Computed values

formula  space group  case  theory  calculated band gap [eV]  experiment
aluminum antimonide  F-43m  -  WC  1.2  band gap 1.6 eV (sphalerite, 298 K)
rhombohedral graphite (carbon)  -  atomically thin sheet, number of layers: 4  HSE03  0.0  C (graphene): band gap 0.5 eV (monolayer, film, epitaxial layer periodically bonded to SiC substrate, grown at 1360 C; not free-standing graphene, angle-resolved photoemission)
Hf2Ti2CN3  R-3m  (11-20) facet, film 6.3 angstroms in thickness  optB88-vdW  0.0  -
BaSeS  Cc  -  HSE06  2.1  -